Relaxed structures from a DFT study of interstitial W in GaAl7N8 (Cm)

They can include metastable forms and reference structures, such as a clean host or a free molecule. Learned potentials proposed many of the starting structures, and made any amorphous part.

A periodic cell (Al28Ga4N32W, charge +1, atomic moments summing to 0.8 μB), relaxed in r2SCAN with forces of up to 0.24 eV/Å left:
65
Lattice="-5.0094 -6.2314 -5.3961 5.0094 -6.2314 5.3961 -5.0098 -6.2314 5.3975" pbc="T T T"
Al -4.899 -7.587 -2.588
N -4.421 -9.348 -1.885
Al -2.5 -9.348 -1.794
Al -2.467 -6.182 -1.783
N -4.359 -6.114 -1.725
Al -5.033 -12.457 0.028
N -1.955 -12.459 0.003
Ga -0.014 -12.458 0.002
N -6.916 -12.44 -0.01
N -6.968 -9.348 -0.006
Ga -5.03 -9.348 -0.008
N -1.917 -9.348 -0.001
Al -0.008 -9.348 0.008
N -1.955 -6.236 0.003
Ga -0.014 -6.237 0.003
N -2.289 -3.116 -0.018
Al -7.518 -10.895 0.898
N -4.396 -10.934 0.899
Al -2.507 -10.905 0.887
N 0.615 -10.868 0.913
N -4.396 -7.762 0.899
Al -2.507 -7.791 0.887
N 0.615 -7.828 0.913
Al -2.63 -4.729 0.864
N 0.689 -4.726 0.966
N 0.689 -1.507 0.965
W -0.832 -3.114 1.61
Al -5.024 -14.012 2.75
N -1.907 -13.962 2.714
N -6.898 -10.888 2.684
Al -5.005 -10.898 2.68
N -1.874 -10.927 2.667
Al 0.005 -10.887 2.678
Al -5.005 -7.798 2.68
N -1.874 -7.769 2.668
Al 0.005 -7.809 2.678
N -1.906 -4.733 2.714
N -6.917 -14.005 2.75
Al 0.111 -4.879 2.809
N -4.305 -9.348 3.471
Al -2.401 -9.348 3.465
N 0.554 -9.348 3.539
N -4.428 -15.579 3.607
Al -2.542 -15.579 3.619
N -4.397 -12.442 3.565
Al -2.509 -12.442 3.594
Al 2.477 -9.348 3.581
N -4.396 -6.253 3.565
Al -2.508 -6.253 3.593
Al 2.543 -6.282 3.613
N 0.65 -6.351 3.673
Al -4.205 -9.348 5.277
N -1.907 -12.487 5.387
Al -0.023 -12.47 5.424
N -2.124 -9.348 5.384
Ga 0.04 -9.348 5.395
Al -2.509 -14.032 6.294
Al 2.379 -7.735 6.261
Al -2.422 -10.985 6.356
N 0.495 -10.955 6.358
Al -2.422 -7.71 6.355
N 0.494 -7.741 6.359
N -1.888 -14.039 8.081
N -1.907 -10.922 8.146
Al -0.014 -10.915 8.146

A periodic cell (Al28Ga4N32W, charge +6), relaxed in r2SCAN with forces of up to 0.56 eV/Å left:
65
Lattice="-5.0094 -6.2314 -5.3961 5.0094 -6.2314 5.3961 -5.0098 -6.2314 5.3975" pbc="T T T"
Al -4.749 -7.609 -2.604
N -4.463 -9.336 -1.929
Al -2.493 -6.159 -1.789
Al -2.453 -9.254 -1.735
N -4.393 -6.116 -1.726
N -1.946 -12.479 0.044
Ga -0.021 -12.451 0.017
N -6.963 -12.426 -0.022
Al -5.074 -12.426 -0.014
Ga -5.076 -9.359 0.008
N -7.006 -9.345 0.019
N -1.946 -9.344 0.025
N -2.002 -6.23 0
Ga -0.066 -6.247 -0.004
Al -0.058 -9.34 0.07
N -2.034 -3.171 0.128
Al -2.879 -4.868 0.807
Al -7.545 -10.894 0.929
N -4.422 -10.938 0.876
Al -2.539 -10.899 0.887
N 0.595 -10.881 0.928
N -4.428 -7.76 0.872
Al -2.543 -7.796 0.891
N 0.583 -7.788 0.928
N 0.525 -4.54 0.978
N 0.562 -1.651 0.964
W -1.033 -3.321 1.698
N -1.831 -14.171 2.633
N -2.035 -4.595 2.608
N -6.99 -13.971 2.722
Al -5.098 -13.989 2.737
N -1.881 -10.951 2.661
N -6.9 -10.892 2.71
Al -5.011 -10.904 2.659
Al -0.002 -10.874 2.692
Al -5.005 -7.807 2.656
Al -0.007 -7.767 2.696
N -1.891 -7.732 2.661
Al 0.898 -4.798 2.813
Al -2.427 -9.343 3.39
N -4.326 -9.352 3.453
Al 2.487 -9.367 3.542
N -4.568 -15.573 3.617
N -4.401 -12.462 3.563
Al -2.528 -12.416 3.602
N 0.587 -9.33 3.583
Al -2.549 -6.274 3.612
N -4.44 -6.231 3.556
Al 2.579 -6.406 3.683
N 0.673 -6.333 3.668
Al -2.741 -15.545 3.773
Al -4.138 -9.311 5.216
N -2.159 -9.321 5.343
N -1.971 -12.516 5.372
Al -0.1 -12.521 5.388
Ga -0.1 -9.298 5.354
Al -2.551 -14.038 6.336
Al -2.292 -10.953 6.261
N 0.312 -10.928 6.34
N 0.463 -7.752 6.341
Al -2.451 -7.695 6.333
Al 2.287 -7.643 6.285
N -1.875 -14.074 8.104
N -2.121 -10.936 8.145
Al -0.125 -10.918 8.172

A periodic cell (Al56Ga8N64W, charge +6), relaxed in r2SCAN with forces of up to 0.12 eV/Å left:
129
Lattice="-10.0192 -6.2314 0.0014 10.0192 -6.2314 -0.0014 -0.0004 -6.2314 10.7936" pbc="T T T"
N -1.945 -3.172 0.111
Al 7.372 -7.641 0.845
Al -2.766 -4.888 0.767
Al -2.555 -10.878 0.899
N 0.584 -10.883 0.927
Al 2.478 -10.888 0.902
N -4.456 -7.754 0.912
Al -2.535 -7.834 0.896
N 0.587 -7.798 0.926
Al 2.477 -7.809 0.899
N 5.574 -7.767 0.915
N -4.531 -4.72 0.906
Al 2.764 -4.726 0.863
N 5.498 -4.703 0.922
Al -7.416 -7.696 0.953
N 0.572 -4.537 0.981
N 0.589 -1.646 0.972
W -0.952 -3.307 1.69
N 8.251 -7.938 2.615
N -1.939 -4.606 2.595
Al -5 -10.921 2.737
N -1.93 -10.909 2.682
N 3.097 -10.892 2.69
Al 4.96 -10.909 2.709
Al -0.018 -10.846 2.698
Al -4.986 -7.763 2.714
N -1.92 -7.783 2.685
Al -0.013 -7.799 2.702
N 3.124 -7.835 2.676
Al 4.983 -7.811 2.693
N -6.917 -7.731 2.728
N 2.947 -4.704 2.739
Al 0.292 -13.833 2.809
Al 0.954 -4.784 2.821
N 5.645 -6.264 3.542
N 0.625 -3.09 3.488
Al -2.496 -12.389 3.644
Al 2.55 -12.377 3.648
N -4.464 -9.351 3.594
Al 2.492 -9.365 3.602
N 5.571 -9.351 3.595
Al -2.528 -9.343 3.606
N 0.606 -9.329 3.559
Al -2.5 -6.292 3.636
N -4.366 -6.205 3.551
N 0.639 -12.334 3.663
Al -7.369 -9.25 3.67
Al 2.601 -6.42 3.705
N 0.688 -6.326 3.65
Al 7.371 -9.317 3.761
Ga 0.005 -15.583 5.438
Ga -4.966 -12.472 5.436
N -1.89 -12.476 5.39
N 3.081 -12.466 5.411
Ga 5.025 -12.461 5.416
Al 0.013 -12.436 5.445
Al 4.981 -9.352 5.427
N 8.095 -9.354 5.409
N -6.893 -9.341 5.428
Al -4.978 -9.344 5.432
N -1.956 -9.346 5.389
Ga 0.003 -9.337 5.4
N 3.095 -9.346 5.395
N -1.88 -6.22 5.382
Al 0.018 -6.237 5.418
N 3.115 -6.235 5.436
Al -2.485 -14.018 6.322
N 0.625 -13.986 6.307
Al 2.524 -14.014 6.324
Al -7.487 -10.903 6.322
N -4.371 -10.874 6.329
Al -2.486 -10.898 6.306
N 0.621 -10.925 6.325
Al 2.51 -10.911 6.289
N 5.649 -10.868 6.302
Al 7.526 -10.922 6.315
N -4.372 -7.816 6.324
Al -2.486 -7.788 6.301
Al 2.512 -7.79 6.303
N 5.659 -7.839 6.304
N 0.625 -7.748 6.315
N 0.636 -4.703 6.303
Al -4.975 -14.005 8.071
N -1.89 -14.026 8.092
Al 0.007 -14.024 8.098
N 3.116 -14.035 8.103
Al -10.014 -10.904 8.094
N -6.906 -10.894 8.106
Al -5.014 -10.904 8.097
N -1.876 -10.911 8.115
Al 0.018 -10.908 8.082
N 3.158 -10.945 8.064
Al 5.046 -10.931 8.07
N 8.125 -10.913 8.09
Al -5.008 -7.796 8.091
N -1.876 -7.795 8.113
Al 0.016 -7.777 8.071
N 3.159 -7.752 8.067
Al 2.629 -9.348 8.783
Al -2.522 -12.486 8.943
Al -2.502 -9.351 8.906
N 5.611 -9.352 8.941
N 0.704 -9.343 8.868
Al -2.489 -15.586 8.976
N 0.574 -15.579 8.994
Al 2.472 -15.58 8.978
Al -7.509 -12.45 8.968
N -4.413 -12.459 8.991
Al 2.524 -12.48 8.961
N 5.616 -12.476 8.986
Al 7.506 -12.457 8.952
N 0.627 -12.445 8.973
N -4.367 -9.351 8.975
N 0.617 -6.243 8.965
Al 0.934 -9.303 10.62
Ga -4.978 -15.556 10.748
Al -5.083 -12.485 10.741
Al 4.992 -12.482 10.741
N -1.942 -15.592 10.791
Al -0.02 -15.582 10.782
N 3.011 -15.576 10.781
Ga 4.926 -15.576 10.754
N -1.976 -12.517 10.761
Ga -0.043 -12.509 10.757
N 3.096 -12.497 10.774
N -6.961 -12.448 10.782
N 8.039 -12.437 10.778
Ga 9.987 -12.428 10.762
N 2.888 -9.325 10.751

A periodic cell (Al28Ga4N32W, charge +2, net moment 2 μB), relaxed in DD-RSH-CAM with forces of up to 0.10 eV/Å left:
65
Lattice="-5.0094 -6.2314 -5.3961 5.0094 -6.2314 5.3961 -5.0098 -6.2314 5.3975" pbc="T T T"
Al -4.876 -7.565 -2.585
N -4.443 -9.348 -1.929
Al -2.504 -9.348 -1.801
Al -2.465 -6.178 -1.777
N -4.36 -6.108 -1.714
Al -5.047 -12.451 0.031
N -1.957 -12.468 0.008
Ga -0.011 -12.456 0.004
N -6.926 -12.427 -0.013
N -6.968 -9.348 -0.011
Ga -5.033 -9.348 -0.016
N -1.922 -9.348 -0.01
Al -0.008 -9.348 0.012
N -1.957 -6.227 0.008
Ga -0.011 -6.239 0.004
N -2.236 -3.116 0.057
Al -7.52 -10.884 0.909
N -4.398 -10.932 0.89
Al -2.506 -10.903 0.88
N 0.613 -10.869 0.917
N -4.398 -7.763 0.89
Al -2.506 -7.793 0.88
N 0.613 -7.826 0.917
Al -2.684 -4.763 0.876
N 0.677 -4.704 0.976
N 0.677 -1.529 0.976
W -0.794 -3.118 1.553
N -6.932 -13.999 2.75
N -1.884 -14.004 2.675
N -6.893 -10.883 2.701
Al -4.996 -10.899 2.677
N -1.867 -10.934 2.662
Al 0.015 -10.878 2.684
Al -4.996 -7.796 2.677
N -1.867 -7.761 2.662
Al 0.014 -7.817 2.684
N -1.884 -4.692 2.675
Al -5.039 -14.013 2.757
Al 0.133 -4.899 2.81
Al -2.395 -9.348 3.439
N -4.295 -9.348 3.468
N -4.43 -15.579 3.606
Al -2.548 -15.579 3.625
Al -2.501 -12.452 3.585
N -4.39 -12.449 3.564
N 0.571 -9.348 3.565
Al 2.497 -9.348 3.609
Al 2.544 -6.287 3.619
N -4.391 -6.246 3.564
Al -2.501 -6.244 3.586
N 0.649 -6.356 3.682
Al -4.139 -9.348 5.261
N -1.917 -12.499 5.383
Al -0.037 -12.476 5.427
N -2.132 -9.348 5.378
Ga 0 -9.348 5.398
Al -2.511 -14.043 6.305
Al 2.325 -7.701 6.271
Al -2.419 -10.996 6.355
N 0.466 -10.952 6.359
Al -2.419 -7.7 6.355
N 0.466 -7.743 6.359
N -1.884 -14.043 8.097
N -1.923 -10.928 8.146
Al -0.03 -10.914 8.154

A periodic cell (Al28Ga4N32W, charge -1, net moment 1 μB), relaxed in DD-RSH-CAM with forces of up to 0.34 eV/Å left:
65
Lattice="-5.0094 -6.2314 -5.3961 5.0094 -6.2314 5.3961 -5.0098 -6.2314 5.3975" pbc="T T T"
Al -5.001 -7.786 -2.729
N -4.477 -6.242 -1.862
Al -2.576 -6.228 -1.876
Al -2.432 -9.306 -1.774
Al -2.433 -3.169 -1.781
N -4.308 -9.202 -1.726
N -2.432 -6.269 -0.068
N -1.903 -9.364 0.02
N -6.982 -9.331 -0.005
Ga -5.053 -9.324 0.04
Al 0 -9.321 0.046
Al -4.859 -6.24 0.022
Al -0.006 -3.165 0.007
N -1.913 -3.101 0.021
Al -7.54 -10.901 0.858
N -4.407 -10.928 0.871
Al -2.511 -10.911 0.905
N 0.597 -10.903 0.894
Al -2.588 -7.844 0.898
Al -2.565 -4.659 0.891
N 0.61 -1.592 0.895
N -4.461 -7.803 0.995
N 0.658 -7.982 1.085
N 0.711 -4.495 1.094
W -0.751 -6.254 1.63
Al -4.985 -14.037 2.646
N -6.917 -10.914 2.623
N -6.883 -14.007 2.667
N -1.867 -14.049 2.681
Al -5.006 -10.889 2.653
N -1.874 -10.898 2.687
Al 0.005 -10.932 2.67
Al -5.021 -7.784 2.743
Al 0.119 -8.051 2.837
N -1.839 -7.883 2.751
N -1.846 -4.594 2.765
Al 0.101 -4.445 2.848
N -4.215 -12.495 3.288
N -4.428 -15.554 3.62
Al -2.524 -15.553 3.602
Al -2.379 -12.479 3.58
Al -2.511 -9.377 3.601
N -4.397 -9.334 3.583
N -4.378 -6.232 3.574
Al -2.497 -6.24 3.581
N 0.566 -6.246 3.57
Al 2.487 -6.239 3.603
N 0.701 -9.52 3.677
Ga -5.068 -12.052 4.879
N -1.868 -12.467 5.415
N -1.953 -9.366 5.399
Ga -0.022 -9.387 5.441
N -1.915 -6.24 5.384
Al -0.018 -6.237 5.387
N 3.039 -6.237 5.4
Ga 4.995 -6.247 5.395
Al -2.526 -14.01 6.332
Al -2.466 -10.92 6.347
Al -2.513 -7.803 6.277
N 0.604 -7.777 6.266
Al 2.497 -7.793 6.299
N 0.566 -10.909 6.405
N -1.902 -14.026 8.145
N -1.886 -10.907 8.159
Al 0.001 -10.901 8.158

A periodic cell (Al28Ga4N32W, charge -2), relaxed in DD-RSH-CAM with forces of up to 0.10 eV/Å left:
65
Lattice="-5.0094 -6.2314 -5.3961 5.0094 -6.2314 5.3961 -5.0098 -6.2314 5.3975" pbc="T T T"
Al -4.993 -7.797 -2.739
N -4.465 -6.246 -1.872
Al -2.564 -6.219 -1.898
Al -2.434 -9.307 -1.77
Al -2.431 -3.178 -1.782
N -4.305 -9.197 -1.701
N -2.387 -6.293 -0.088
Al -5.033 -12.467 0.01
N -1.974 -12.465 0.01
N -1.905 -9.366 0.024
N -6.986 -9.321 -0.01
Al -0.005 -9.319 0.043
Al -4.864 -6.241 0.006
N -1.945 -3.081 0.026
Ga -0.013 -0.035 -0.007
Ga -5.054 -9.324 0.065
Al -7.554 -10.9 0.83
N -4.416 -10.929 0.901
Al -2.521 -10.911 0.919
N 0.584 -10.908 0.878
Al -2.578 -7.84 0.91
Al -2.534 -4.674 0.888
N 0.604 -1.618 0.879
N -4.454 -7.783 0.985
N 0.652 -7.984 1.086
N 0.728 -4.49 1.16
W -0.746 -6.247 1.65
N -6.957 -10.901 2.575
N -6.888 -14.017 2.656
Al -4.985 -14.04 2.653
N -1.855 -14.045 2.683
Al -5.023 -10.883 2.728
N -1.871 -10.911 2.693
Al 0.007 -10.938 2.662
N -1.812 -7.903 2.749
Al -5.015 -7.762 2.728
Al 0.124 -8.051 2.84
N -1.832 -4.572 2.78
Al 0.101 -4.441 2.877
N -4.211 -12.542 3.304
N -4.355 -9.267 3.543
N -4.427 -15.564 3.617
Al -2.52 -15.541 3.599
Al -2.404 -12.489 3.59
Al -2.499 -9.376 3.596
N -4.366 -6.222 3.567
Al -2.477 -6.245 3.556
N 0.576 -6.246 3.593
Al 2.49 -6.237 3.61
N 0.7 -9.525 3.672
Ga -5.195 -11.922 4.855
N -1.861 -12.465 5.419
Al -5.036 -9.476 5.353
N -1.943 -9.379 5.399
Ga -0.012 -9.397 5.441
N -1.921 -6.247 5.372
Al -2.536 -14.003 6.328
Al -2.522 -7.817 6.264
N 0.595 -7.784 6.267
Al 2.49 -7.787 6.31
Al -2.473 -10.925 6.356
N 0.589 -10.925 6.398
N -1.903 -14.021 8.144
N -1.871 -10.908 8.166
Al 0.011 -10.902 8.152

A periodic cell (Al28Ga4N32W, charge +2), relaxed in DD-RSH-CAM with forces of up to 0.13 eV/Å left:
65
Lattice="-5.0094 -6.2314 -5.3961 5.0094 -6.2314 5.3961 -5.0098 -6.2314 5.3975" pbc="T T T"
Al -4.878 -7.593 -2.598
N -4.439 -9.348 -1.912
Al -2.499 -9.348 -1.797
Al -2.468 -6.184 -1.779
N -4.365 -6.125 -1.729
Al -5.042 -12.451 0.025
N -1.95 -12.46 0.005
Ga -0.006 -12.456 -0.003
N -6.924 -12.429 -0.009
N -6.968 -9.348 0.005
Ga -5.031 -9.348 -0.009
N -1.925 -9.348 -0.004
Al -0.015 -9.348 0.017
N -1.949 -6.236 0.005
Ga -0.006 -6.239 -0.002
N -2.208 -3.116 0.059
Al -7.518 -10.887 0.917
N -4.399 -10.935 0.894
Al -2.508 -10.902 0.883
N 0.614 -10.873 0.918
N -4.399 -7.761 0.894
Al -2.508 -7.793 0.883
N 0.614 -7.823 0.918
Al -2.655 -4.767 0.867
N 0.674 -4.682 0.952
N 0.674 -1.55 0.951
W -0.832 -3.114 1.584
N -6.928 -14.002 2.743
Al -5.032 -14.012 2.747
N -1.912 -14.015 2.694
N -6.895 -10.883 2.71
Al -4.998 -10.9 2.679
N -1.867 -10.936 2.663
Al 0.014 -10.885 2.684
Al -4.998 -7.795 2.679
N -1.867 -7.759 2.663
Al 0.014 -7.811 2.684
N -1.912 -4.679 2.694
Al 0.132 -4.872 2.799
Al -2.394 -9.348 3.436
N -4.297 -9.348 3.47
N -4.447 -15.579 3.613
Al -2.502 -12.454 3.589
N -4.39 -12.449 3.561
N 0.568 -9.348 3.565
Al 2.484 -9.348 3.613
Al 2.542 -6.28 3.617
N -4.389 -6.246 3.561
Al -2.502 -6.241 3.588
Al -2.575 -15.579 3.656
N 0.645 -6.34 3.668
Al -4.136 -9.348 5.258
N -1.915 -12.498 5.387
Al -0.032 -12.476 5.421
N -2.124 -9.348 5.373
Ga -0.01 -9.348 5.396
Al -2.509 -14.04 6.313
N 0.486 -10.949 6.347
N 0.486 -7.747 6.347
Al 2.354 -7.697 6.263
Al -2.42 -10.993 6.351
Al -2.42 -7.703 6.351
N -1.886 -14.044 8.107
N -1.919 -10.925 8.14
Al -0.022 -10.915 8.143

A periodic cell (Al28Ga4N32W, charge +3, net moment 1 μB), relaxed in DD-RSH-CAM:
65
Lattice="-5.0094 -6.2314 -5.3961 5.0094 -6.2314 5.3961 -5.0098 -6.2314 5.3975" pbc="T T T"
Al -4.861 -7.585 -2.581
N -4.455 -9.348 -1.935
Al -2.503 -9.348 -1.798
Al -2.467 -6.18 -1.777
N -4.364 -6.119 -1.718
N -1.95 -12.462 0.006
Ga -0.007 -12.451 0
N -6.932 -12.428 -0.011
Al -5.051 -12.448 0.028
N -6.969 -9.348 0.001
Ga -5.035 -9.348 -0.005
N -1.923 -9.348 -0.01
Al -0.011 -9.348 0.019
N -1.95 -6.234 0.006
Ga -0.007 -6.245 0
N -2.173 -3.116 0.092
Al -7.519 -10.884 0.919
N -4.399 -10.936 0.89
Al -2.507 -10.897 0.878
N 0.616 -10.876 0.922
N -4.399 -7.76 0.89
Al -2.507 -7.799 0.878
N 0.616 -7.82 0.922
Al -2.699 -4.812 0.885
N 0.653 -4.655 0.967
N 0.653 -1.577 0.966
W -0.842 -3.116 1.503
N -6.941 -13.999 2.745
N -1.872 -14.037 2.666
N -6.891 -10.881 2.716
Al -4.992 -10.9 2.678
N -1.862 -10.941 2.658
Al 0.018 -10.884 2.687
Al -4.992 -7.795 2.678
N -1.862 -7.754 2.658
Al 0.018 -7.812 2.687
N -1.872 -4.658 2.666
Al -5.046 -14.015 2.758
Al 0.148 -4.879 2.815
Al -2.387 -9.348 3.415
N -4.289 -9.348 3.467
N -4.441 -15.579 3.611
N -4.384 -12.454 3.562
Al -2.496 -12.451 3.588
N 0.578 -9.348 3.577
Al 2.486 -9.348 3.595
Al 2.542 -6.284 3.619
N -4.384 -6.241 3.562
Al -2.496 -6.245 3.588
Al -2.571 -15.579 3.655
N 0.646 -6.345 3.679
Al -4.085 -9.348 5.245
N -1.923 -12.499 5.385
Al -0.042 -12.479 5.424
N -2.123 -9.348 5.37
Ga -0.034 -9.348 5.395
Al -2.51 -14.043 6.315
Al 2.31 -7.652 6.282
Al -2.415 -10.996 6.354
N 0.468 -10.945 6.353
N 0.468 -7.751 6.353
Al -2.415 -7.7 6.354
N -1.881 -14.046 8.112
N -1.932 -10.928 8.141
Al -0.036 -10.912 8.154

A periodic cell (Al28Ga4N32W, charge +1, atomic moments summing to 0.9 μB), relaxed in r2SCAN with forces of up to 0.69 eV/Å left:
65
Lattice="-5.0094 -6.2314 -5.3961 5.0094 -6.2314 5.3961 -5.0098 -6.2314 5.3975" pbc="T T T"
Al -5.022 -7.777 -2.664
Al -2.345 -3.106 -1.888
N -4.39 -9.338 -1.834
Al -2.525 -9.338 -1.754
N -4.415 -6.202 -1.807
Al -2.513 -6.208 -1.822
Ga -0.033 -12.466 0.015
N -6.892 -12.445 -0.003
Al -4.997 -12.442 0.007
N -6.973 -9.337 -0.016
Ga -5.021 -9.338 0.001
N -1.894 -9.338 -0.002
Al -4.997 -6.235 0.004
N -1.965 -6.236 -0.024
Ga -0.033 -6.209 0.017
N -1.937 -3.105 -0.019
Al -7.503 -10.9 0.877
N -4.383 -10.913 0.904
Al -2.499 -10.885 0.893
N 0.626 -10.87 0.857
N -4.383 -7.762 0.904
Al -2.498 -7.79 0.892
N 0.626 -7.804 0.859
Al -2.453 -4.688 0.918
N 0.536 -4.655 0.963
N 0.536 -1.557 0.963
Al 0.02 -10.914 2.621
Al 0.019 -7.761 2.622
N -6.88 -13.978 2.701
N -1.905 -14.003 2.725
N -6.872 -10.926 2.661
Al -4.99 -10.874 2.672
N -1.865 -10.872 2.676
Al -4.99 -7.802 2.672
N -1.866 -7.802 2.676
N -1.907 -4.671 2.724
Al -0.014 -4.667 2.732
Al -4.859 -13.792 2.815
N 0.772 -9.338 3.315
N -4.439 -15.568 3.541
Al -2.504 -15.568 3.584
Al -2.423 -12.408 3.605
N -4.304 -12.313 3.641
N -4.462 -9.337 3.565
Al -2.547 -9.337 3.563
N -4.307 -6.357 3.637
Al -2.425 -6.266 3.605
N 0.591 -6.242 3.591
Al 2.492 -6.238 3.577
Ga 0.41 -9.337 5.08
Al -5.01 -15.568 5.372
N -1.883 -12.46 5.394
Al -4.954 -9.338 5.4
N -2.294 -9.338 5.371
N 3.045 -6.208 5.373
Al -2.608 -10.961 6.244
Al -2.608 -7.715 6.242
Al -2.493 -14.006 6.273
Al 2.555 -7.755 6.316
N 0.676 -11.034 6.384
N 0.674 -7.644 6.388
W -0.778 -9.351 7.013
N -1.863 -13.98 8.057
N -1.874 -10.932 8.1
Al 0.146 -11.109 8.205

A periodic cell (Al28Ga4N32W, charge -1, atomic moments summing to 0.6 μB), relaxed in r2SCAN with forces of up to 0.13 eV/Å left:
65
Lattice="-5.0094 -6.2314 -5.3961 5.0094 -6.2314 5.3961 -5.0098 -6.2314 5.3975" pbc="T T T"
Al -5.027 -7.793 -2.647
N -4.375 -9.346 -1.826
Al -2.495 -9.338 -1.82
N -4.395 -6.244 -1.811
Al -2.509 -6.198 -1.797
Al -2.379 -3.1 -1.812
Al -5.01 -12.494 0.046
Ga -0.048 -12.49 0.043
N -6.908 -12.445 0.019
N -6.982 -9.341 0.004
Ga -5.024 -9.332 0.002
N -1.913 -9.337 -0.016
Al -0.019 -9.341 -0.013
N -1.956 -6.213 0.001
Ga -0.025 -6.188 0.047
N -1.86 -3.112 0.018
Al -7.519 -10.901 0.902
N -4.41 -10.912 0.895
Al -2.528 -10.904 0.857
N 0.606 -10.88 0.866
N -4.398 -7.75 0.895
Al -2.512 -7.777 0.879
N 0.609 -7.803 0.866
Al -2.459 -4.656 0.95
N 0.571 -4.666 1.014
N 0.551 -1.547 1.004
N -1.906 -10.894 2.624
Al 0.005 -10.924 2.649
Al 0.023 -7.77 2.644
N -6.842 -13.924 2.75
N -6.887 -10.911 2.684
Al -5.01 -10.877 2.67
Al -5.006 -7.793 2.667
N -1.872 -7.8 2.666
N -1.906 -14.014 2.75
Al -4.891 -13.758 2.843
N -1.886 -4.671 2.763
Al -0.004 -4.679 2.766
N 0.797 -9.314 3.279
N -4.48 -9.336 3.532
Al -2.58 -9.348 3.513
N -4.444 -15.565 3.564
Al -2.521 -15.572 3.603
Al -2.433 -12.408 3.618
Al -2.432 -6.272 3.625
N 0.581 -6.256 3.621
Al 2.484 -6.263 3.603
N -4.305 -12.285 3.679
N -4.305 -6.384 3.676
Ga -0.08 -9.758 4.873
N -2.45 -9.306 5.324
N -1.91 -12.476 5.416
Al -0.006 -12.404 5.405
Al -4.859 -9.337 5.416
N 3.031 -6.247 5.393
Al -2.51 -14.014 6.298
Al -2.561 -10.922 6.287
Al 2.489 -7.805 6.33
Al -2.587 -7.729 6.295
N 0.72 -11.089 6.507
N 0.662 -7.6 6.486
W -0.755 -9.328 7.013
N -1.871 -13.995 8.077
N -1.842 -10.992 8.165
Al 0.099 -11.136 8.256
